Calculated properties

Au2GaNiSc4 [R-3m]
functional: MACE-MPA-0 (machine-learned potential)
elastic constant C44: 31.06 GPa
Poisson's ratio (Hill average): 0.321
longitudinal speed of sound in a polycrystal: 4.115 km/s
transverse speed of sound in a polycrystal: 2.114 km/s
elastic Debye temperature: 265.4 K

AlNiScZn [F-43m]
functional: LDA
formation energy: -0.53 eV per atom